Calculated properties

* rutile SnO2 [P42/mnm], Ag on Sn's site, charge -1, spin 1, about D2h symmetry, nucleus: O with 3 Sn at 2.04 to 2.08 Å, 4.69 Å from the atom with the most spin, mean of 2 alike: r2SCAN on HSE06 geometries (remark: in a test radical the isotropic part was over 25% off the all-electron value) isotropic ¹⁷O hyperfine coupling a -7.12 MHz, axial ¹⁷O hyperfine coupling b (A∥ = a + 2b) -1.56 MHz
* zinc-blende Si0.5Ge0.5, gold replacing silicon, an ordered alloy, charge +1, spin 1, about C1 symmetry, nucleus: Si with 4 Ge at 2.39 to 2.40 Å, 3.96 Å from the atom with the most spin: DD-PBE0 on HSE06 geometries (remark: the ground state is unsure) net spin on the atom (in its Voronoi cell) 0.040 electrons
* H2S oxidative addition at Rh(Me-amd)(CO) forming RhH(Me-amd)(SH)(CO) in the gas phase, Me-amd: N,N'-dimethylacetamidinate: ωB97X-D3(BJ) Hirshfeld charge on the Rh in the product 0.36 e
* vanadium aluminum carbide [P6_3/mmc], nickel replacing vanadium: r2SCAN meta-GGA magnetic moment of Ni 0 μB, relaxation volume -1.1 Å³, shortest Ni-C distance 2.05 Å, shortest Ni-Al distance 2.64 Å